r²SCAN+rVV10 gives tricarbonyl(2,3-dimethylbutadiene)ruthenium adsorbed on a-Al$_{2}$O$_{3}$ (F coverage: 7.2 nm⁻²) (1.11 nm² surface unit cell) (remark: not checked against measurements; one patch of a glass that a learned potential made; the slab has a lower form) a molecular adsorption energy (negative if bound) of -1.23 eV. HSE06-D3(BJ)//r²SCAN+rVV10 predicts that tris(dimethylamino)silane adsorbed on a full inhibitor layer of (dimethylamino)trimethylsilane (bound by SiMe3(NMe2) + H* → SiC3H9* + C2H7N; 0.7 per nm²) on methyl-terminated amorphous SiO$_{2}$ with residual OH (2.8 Si-CH$_{3}$ and 1.4 OH per nm²), a model of SiOCH (1.45 nm² surface unit cell) (remark: not checked against measurements; one patch of a glass that a learned potential made; the slab may have a lower form) has a molecular adsorption energy (negative if bound) of -0.84 eV. r²SCAN+rVV10 gives RuO4 adsorbed on Si$_{0.5}$Ge$_{0.5}$(100) with OH on each dimer's Si and H on its Ge, on alternate sides of the row (1.22 nm² surface unit cell) (remark: not checked against measurements; a lower, reacted state exists; an electron probably moves on adsorption; one random arrangement of the alloy) a molecular adsorption energy (negative if bound) of -0.83 eV. r²SCAN+rVV10 predicts that MoO2Cl2 adsorbed on a full inhibitor layer of aniline (bound by aniline → C6H6N* + ½ H2; 4.3 per nm²) on NiAl(110) (clean surface) (0.92 nm² surface unit cell) (remark: not checked against measurements; it binds more strongly between the inhibitors) has a molecular adsorption energy (negative if bound) of -0.38 eV. rev-vdW-DF2//r²SCAN+rVV10 gives trihydrido(trimethylamine)aluminium adsorbed on a full inhibitor layer of butanethiol (bound by BuSH → C4H9S* + ½ H2; 6.1 per nm²) on bare Cu(111) (1.48 nm² cell) (remark: not checked against measurements) a molecular adsorption energy (negative if bound) of -0.26 eV. optB88-vdW//r²SCAN+rVV10 predicts that tris(methylcyclopentadienyl)yttrium adsorbed on a full inhibitor layer of (dimethylamino)trimethylsilane (bound by SiMe3(NMe2) → SiC5H14N* + ½ H2; 2.0 per nm²), less one molecule per cell, on clean tungsten (110) surface (1.48 nm² surface unit cell) (remark: not checked against measurements) has a molecular adsorption energy (negative if bound) of -2.29 eV. optB88-vdW//r²SCAN+rVV10 predicts that H2 adsorbed on a full inhibitor layer of thiophene (bound by thiophene → C4H3S* + ½ H2; 3.9 per nm²) on TiN(100) (clean surface) (1.78 nm² surface unit cell) (remark: r2SCAN+rVV10 missed its lab check on layers' densities and losses) has a molecular adsorption energy (negative if bound) of -0.20 eV. rev-vdW-DF2//r²SCAN+rVV10 predicts that tricarbonyl(trimethylenemethane)ruthenium adsorbed on a full inhibitor layer of butanethiol (bound by BuSH + NH2* → C4H9S* + NH3; 3.4 per nm²) on NH$_{2}$- and H-passivated Si(100)-(2×1) with one of each on every dimer and the NH$_{2}$ groups lined up on a single side of the row (1.18 nm² surface unit cell) (remark: not checked against measurements) has a molecular adsorption energy (negative if bound) of -0.41 eV. r²SCAN+rVV10 predicts that dichlorobis(cyclopentadienyl)hafnium adsorbed on clean cobalt (0001) surface (0.84 nm² surface unit cell) (remark: crowded by its periodic images; the adsorbed molecule has a nearly broken bond) has a molecular adsorption energy (negative if bound) of -1.78 eV. ωB97M-V//r²SCAN+rVV10 gives HfCl4 adsorbed on a full inhibitor layer of phenylphosphonic acid (bound by PhPO3H2 + OH* → PC6H5O3* + H* + H2O; 3.3 per nm²), less one molecule per cell, on amorphous HfO$_{2}$ with 6.7 OH per 100 Å² of surface (1.19 nm² surface unit cell) (remark: not checked against measurements; includes a rearrangement of the surface; one patch of a glass that a learned potential made) a molecular adsorption energy (negative if bound) of -1.80 eV. r²SCAN+rVV10 gives HfCl4 adsorbed on a full inhibitor layer of 1-hexene (bound by BuCHCH2 → C6H11* + ½ H2; 4.4 per nm²), less one molecule per cell, on clean ruthenium (0001) surface (1.57 nm² surface unit cell) (remark: not checked against measurements; it binds more strongly between the inhibitors) a molecular adsorption energy (negative if bound) of -0.74 eV. rev-vdW-DF2//r²SCAN+rVV10 predicts that MoCl5 adsorbed on a full inhibitor layer of (dimethylamino)trimethylsilane (bound by SiMe3(NMe2) → SiC3H9* + C2H6N*; 1.1 per nm²) on Mo(110) surface covered by half a monolayer of oxygen on triply coordinated sites in a (2×1) pattern (1.82 nm² surface unit cell) (remark: not checked against measurements) has a molecular adsorption energy (negative if bound) of -2.32 eV.